## Pb3HgSSe3 in No. 6
DFT-HSE06 results
mean distance from the Pb site to its 4 nearest neighbours: 2.955 Å

## Mg2ZnSb2 in P3m1
PET-MAD-S 1.6 (machine-learned potential) results
bulk modulus: 47 GPa

## C14H10Br2 in No. 14, under 0.5 GPa pressure
rVV10 results
hole mass (harmonic mean over directions): 4.338 m_e

## PdSiS in No. 29
SOGGA results
formation energy: -0.62 eV per atom